Calculated properties

When the (111) surface of TlInCl2 [Amm2] is calculated with r²SCAN+rVV10, the surface energy is 0.21 J/m².